We ran r2SCAN + spin-orbit coupling on Bi6ScNb3O18 (space group P1) and found that its spin-splitting energy ΔE (VB) is 3 meV, its spin-orbit-induced spin splitting in the conduction band is 110 meV and its spin-splitting coefficient α_CB is 0.74 eV Å.
We ran r2SCAN + spin-orbit coupling on Rb2ZnSn (space group Cmcm) and found that its spin-splitting energy ΔE (VB) is 0.00 meV, its α (VB spin splitting) is 0.00 eV Å, its spin-orbit-induced spin splitting in the conduction band is 0.00 meV and its spin-splitting coefficient α_CB is 0.00 eV Å.
When CsTlTeF6 (space group P3) is calculated with r2SCAN + spin-orbit coupling, the spin-splitting energy ΔE (VB) is 0.00 meV and the spin-orbit-induced spin splitting in the conduction band is 150 meV.
We ran r2SCAN + spin-orbit coupling on LiNbO3-type zinc metastannate (space group R3c) and found that its spin-splitting energy ΔE (VB) is 0.00 meV and its spin-orbit-induced spin splitting in the conduction band is 0.00 meV.
When Ca2YBiO6 (space group R-3) is calculated with r2SCAN + spin-orbit coupling, the spin-splitting energy ΔE (VB) is 0.00 meV, the α (VB spin splitting) is 0.00 eV Å, the spin-orbit-induced spin splitting in the conduction band is 0.00 meV and the spin-splitting coefficient α_CB is 0.00 eV Å.
We ran r2SCAN + spin-orbit coupling on Ba3Si2P4 (space group C2/c) and found that its spin-splitting energy ΔE (VB) is 0.00 meV, its α (VB spin splitting) is 0.00 eV Å, its spin-orbit-induced spin splitting in the conduction band is 0.00 meV and its spin-splitting coefficient α_CB is 0.00 eV Å.
When CsKSiSeS2 (space group C2/m) is calculated with r2SCAN + spin-orbit coupling, the spin-splitting energy ΔE (VB) is 0.00 meV, the α (VB spin splitting) is 0.00 eV Å, the spin-orbit-induced spin splitting in the conduction band is 0.00 meV and the spin-splitting coefficient α_CB is 0.00 eV Å.
We ran r2SCAN + spin-orbit coupling on Sr3CaTe4 (space group Cmmm) and found that its spin-splitting energy ΔE (VB) is 0.00 meV, its α (VB spin splitting) is 0.00 eV Å, its spin-orbit-induced spin splitting in the conduction band is 0.00 meV and its spin-splitting coefficient α_CB is 0.00 eV Å.
We ran r2SCAN + spin-orbit coupling on YAg3Sc2Te6 (space group C2/m) and found that its spin-splitting energy ΔE (VB) is 0.00 meV, its α (VB spin splitting) is 0.00 eV Å, its spin-orbit-induced spin splitting in the conduction band is 0.00 meV and its spin-splitting coefficient α_CB is 0.00 eV Å.
We ran r2SCAN + spin-orbit coupling on Ca2MgTeO6 (space group P21/c) and found that its spin-splitting energy ΔE (VB) is 0.00 meV, its α (VB spin splitting) is 0.00 eV Å, its spin-orbit-induced spin splitting in the conduction band is 0.00 meV and its spin-splitting coefficient α_CB is 0.00 eV Å.
When AgTeO3 (space group P21/m) is calculated with r2SCAN + spin-orbit coupling, the spin-splitting energy ΔE (VB) is 0.00 meV, the α (VB spin splitting) is 0.00 eV Å, the spin-orbit-induced spin splitting in the conduction band is 0.00 meV and the spin-splitting coefficient α_CB is 0.00 eV Å.
We ran r2SCAN + spin-orbit coupling on CaSnGeO5 (space group C2/c) and found that its spin-splitting energy ΔE (VB) is 0.00 meV, its α (VB spin splitting) is 0.00 eV Å, its spin-orbit-induced spin splitting in the conduction band is 0.00 meV and its spin-splitting coefficient α_CB is 0.00 eV Å.
When C12H8ClNO5S (space group P-1) is calculated with r2SCAN + spin-orbit coupling, the spin-splitting energy ΔE (VB) is 0.00 meV, the α (VB spin splitting) is 0.00 eV Å, the spin-orbit-induced spin splitting in the conduction band is 0.00 meV and the spin-splitting coefficient α_CB is 0.00 eV Å.
When BaSr2SnSe4 (space group Imma) is calculated with r2SCAN + spin-orbit coupling, the spin-splitting energy ΔE (VB) is 0.00 meV, the α (VB spin splitting) is 0.00 eV Å, the spin-orbit-induced spin splitting in the conduction band is 0.00 meV and the spin-splitting coefficient α_CB is 0.00 eV Å.
When AgSn2TeS3 (space group R-3m) is calculated with r2SCAN + spin-orbit coupling, the spin-splitting energy ΔE (VB) is 0.00 meV, the α (VB spin splitting) is 0.00 eV Å, the spin-orbit-induced spin splitting in the conduction band is 0.00 meV and the spin-splitting coefficient α_CB is 0.00 eV Å.
When Tl2Hg3Te4 (space group C2/c) is calculated with r2SCAN + spin-orbit coupling, the spin-splitting energy ΔE (VB) is 0.00 meV, the α (VB spin splitting) is 0.00 eV Å, the spin-orbit-induced spin splitting in the conduction band is 0.00 meV and the spin-splitting coefficient α_CB is 0.00 eV Å.
We ran r2SCAN + spin-orbit coupling on IrPTe (space group P21/c) and found that its spin-splitting energy ΔE (VB) is 0.00 meV, its α (VB spin splitting) is 0.00 eV Å, its spin-orbit-induced spin splitting in the conduction band is 0.00 meV and its spin-splitting coefficient α_CB is 0.00 eV Å.
We ran r2SCAN + spin-orbit coupling on Tl2PbCeS4 (space group P2/m) and found that its spin-splitting energy ΔE (VB) is 0.00 meV, its α (VB spin splitting) is 0.00 eV Å, its spin-orbit-induced spin splitting in the conduction band is 0.00 meV and its spin-splitting coefficient α_CB is 0.00 eV Å.
We ran r2SCAN + spin-orbit coupling on Rb2KCdH5 (space group I4/mcm) and found that its spin-splitting energy ΔE (VB) is 0.00 meV, its α (VB spin splitting) is 0.00 eV Å, its spin-orbit-induced spin splitting in the conduction band is 0.00 meV and its spin-splitting coefficient α_CB is 0.00 eV Å.
When Ba3CaTc2N6 (space group P-3m1) is calculated with r2SCAN + spin-orbit coupling, the spin-splitting energy ΔE (VB) is 0.00 meV, the α (VB spin splitting) is 0.00 eV Å, the spin-orbit-induced spin splitting in the conduction band is 0.00 meV and the spin-splitting coefficient α_CB is 0.00 eV Å.
When K2CeSb2S6 (space group C2/m) is calculated with r2SCAN + spin-orbit coupling, the spin-splitting energy ΔE (VB) is 0.00 meV, the α (VB spin splitting) is 0.00 eV Å, the spin-orbit-induced spin splitting in the conduction band is 0.00 meV and the spin-splitting coefficient α_CB is 0.00 eV Å.
We ran r2SCAN + spin-orbit coupling on C4H5N3S (space group P-1) and found that its spin-splitting energy ΔE (VB) is 0.00 meV, its α (VB spin splitting) is 0.00 eV Å, its spin-orbit-induced spin splitting in the conduction band is 0.00 meV and its spin-splitting coefficient α_CB is 0.00 eV Å.
We ran r2SCAN + spin-orbit coupling on C18H22N8O2S2 (space group P-1) and found that its spin-splitting energy ΔE (VB) is 0.00 meV, its α (VB spin splitting) is 0.00 eV Å, its spin-orbit-induced spin splitting in the conduction band is 0.00 meV and its spin-splitting coefficient α_CB is 0.00 eV Å.
We ran r2SCAN + spin-orbit coupling on Sr4AsPCl2 (space group P2/m) and found that its spin-splitting energy ΔE (VB) is 0.00 meV, its α (VB spin splitting) is 0.00 eV Å, its spin-orbit-induced spin splitting in the conduction band is 0.00 meV and its spin-splitting coefficient α_CB is 0.00 eV Å.
When TiP2O6F2 (space group P-3) is calculated with r2SCAN + spin-orbit coupling, the spin-splitting energy ΔE (VB) is 0.00 meV, the α (VB spin splitting) is 0.00 eV Å, the spin-orbit-induced spin splitting in the conduction band is 0.00 meV and the spin-splitting coefficient α_CB is 0.00 eV Å.
When ZrF4 (zirconium tetrafluoride) (space group P-1) is calculated with r2SCAN + spin-orbit coupling, the spin-splitting energy ΔE (VB) is 0.00 meV, the α (VB spin splitting) is 0.00 eV Å, the spin-orbit-induced spin splitting in the conduction band is 0.00 meV and the spin-splitting coefficient α_CB is 0.00 eV Å.
When BaPa2S6 (space group P-31m) is calculated with r2SCAN + spin-orbit coupling, the spin-splitting energy ΔE (VB) is 0.00 meV, the α (VB spin splitting) is 0.00 eV Å, the spin-orbit-induced spin splitting in the conduction band is 0.00 meV and the spin-splitting coefficient α_CB is 0.00 eV Å.
We ran r2SCAN + spin-orbit coupling on RaPb2As2 (space group R-3m) and found that its spin-splitting energy ΔE (VB) is 0.00 meV, its α (VB spin splitting) is 0.00 eV Å, its spin-orbit-induced spin splitting in the conduction band is 0.00 meV and its spin-splitting coefficient α_CB is 0.00 eV Å.
We ran r2SCAN + spin-orbit coupling on La2OS2 (space group Cmc2_1) and found that its spin-splitting energy ΔE (VB) is 37 meV and its spin-orbit-induced spin splitting in the conduction band is 0.00 meV.
We ran r2SCAN + spin-orbit coupling on Bi2N2Se3 (space group P-1) and found that its spin-splitting energy ΔE (VB) is 0.00 meV, its α (VB spin splitting) is 0.00 eV Å, its spin-orbit-induced spin splitting in the conduction band is 0.00 meV and its spin-splitting coefficient α_CB is 0.00 eV Å.
We ran r2SCAN + spin-orbit coupling on Hg3ZnCl8 (space group R-3m) and found that its spin-splitting energy ΔE (VB) is 0.00 meV, its α (VB spin splitting) is 0.00 eV Å, its spin-orbit-induced spin splitting in the conduction band is 0.00 meV and its spin-splitting coefficient α_CB is 0.00 eV Å.
We ran r2SCAN + spin-orbit coupling on C20H18O (space group P-1) and found that its spin-splitting energy ΔE (VB) is 0.00 meV, its α (VB spin splitting) is 0.00 eV Å, its spin-orbit-induced spin splitting in the conduction band is 0.00 meV and its spin-splitting coefficient α_CB is 0.00 eV Å.